DFT results

inward transport of C at the Si-terminated C49-TiSi2(021) surface, axes a < c < b, 1.2 C atoms/nm², from its most stable site up to 2.37 Å deep to that 2.37 to 4.73 Å deep / RPBE on rescaled rev-vdW-DF2 geometries (remark: not checked against measurements; the real surface would probably be partly covered by its own adatoms; a lower route may have been missed; not the effective barrier, as the route passes a lower minimum that would trap the atom) / energy of the saddle point relative to the starting site (without zero-point energy): 2.62 eV
inward diffusion of O at the Co/Si-terminated CoSi2(110) surface, the most weakly bound atom of an adsorbed layer of 9.9 O atoms/nm² (8 per cell), with the others left on the surface, from its most stable site on the surface to that up to 2.15 Å deep / rev-vdW-DF2 (remark: not checked against measurements; the saddle leads to a state with a displaced host atom; not the effective barrier, as the route passes a lower minimum that would trap the atom) / energy of the saddle point relative to the starting site (without zero-point energy): 1.82 eV
diffusion of subsurface O toward the Si-terminated tetragonal MoSi2(112) surface, subsurface (up to 2.15 Å deep) → surface, most stable site of each, for the weakest-bound O at 4.8 atoms/nm² (4/cell), others still adsorbed / rev-vdW-DF2 (remark: not checked against measurements; a lower route may have been missed; not the effective barrier, as the route passes a lower minimum that would trap the atom) / energy of the saddle point relative to the starting site (without zero-point energy): 0.35 eV
outward diffusion of N at the Mo(100) surface, the most weakly bound atom of an adsorbed layer of 10.1 N atoms/nm² (8 per cell), with the others left on the surface, from its most stable site 2.15 to 4.3 Å deep to that up to 2.15 Å deep / RPBE on rescaled rev-vdW-DF2 geometries (remark: not checked against measurements; not the effective barrier, as the route passes a lower minimum that would trap the atom) / energy of the saddle point relative to the starting site (without zero-point energy): 1.11 eV
sulfur outdiffusion at the ruthenium (10-10) surface, 1.4 S/nm², subsurface (2.15–4.3 Å) → surface, most stable sites / RPBE on rescaled rev-vdW-DF2 geometries (remark: not checked against measurements; metastable, as a structure with a displaced host atom lies lower; the saddle leads to a state with a displaced host atom; not the effective barrier, as the route passes a lower minimum that would trap the atom) / energy of the saddle point relative to the starting site (without zero-point energy): 0.11 eV
inward diffusion of S at the Si-terminated tetragonal WSi2(112) surface, 1.2 S atoms/nm², from its most stable site up to 2.15 Å deep to that 2.15 to 4.3 Å deep / r2SCAN+rVV10 on rescaled rev-vdW-DF2 geometries (remark: not checked against measurements; metastable, as a structure with a displaced host atom lies over 1 eV lower; a lower route may have been missed; the saddle leads to a state with a displaced host atom; not the effective barrier, as the route passes a lower minimum that would trap the atom) / energy of the saddle point relative to the starting site (without zero-point energy): 2.26 eV
inward diffusion of S at the stepped Ir(211) surface, 1.4 S atoms/nm², from its most stable site up to 2.15 Å deep to that 2.15 to 4.3 Å deep / BEEF-vdW on rescaled rev-vdW-DF2 geometries (remark: not checked against measurements; a host atom moved far off its site; the saddle leads to a state with a displaced host atom; not the effective barrier, as the route passes a lower minimum that would trap the atom) / energy of the saddle point relative to the starting site (without zero-point energy): 2.95 eV
outdiffusion of oxygen at the NbSi2(10-12) surface with Si termination, 4.9 oxygen adatoms per square nanometer (5 per cell), all left on the surface but the most weakly bound, which reaches its best buried site no deeper than 2.15 Å from its best site 2.15 to 4.3 Å down / RPBE on rescaled rev-vdW-DF2 geometries (remark: not checked against measurements; not the effective barrier, as the route passes a lower minimum that would trap the atom) / energy of the saddle point relative to the starting site (without zero-point energy): 0.76 eV